DFT results

r²SCAN+U+rVV10 predicts that O2V(M1) [P21/c] has a calculated lowest direct bandgap of 0.70 eV.
r²SCAN predicts that GaLa4Pt3 [Pmm2] has a density of 9.67 g/cm³, a decomposition energy (negative if stable) of 27 meV per atom, an energy of cohesion of 5.55 eV atom⁻¹ and a total density of states (TDOS) at EF of 0.74 per eV per atom.
r²SCAN predicts that BF5Mg [C2/c] has a magnetization M of 0.00 μB/atom.
r²SCANh predicts that C27GeSi26 [F-43m] has a magnetization M of 0.00 μB/atom.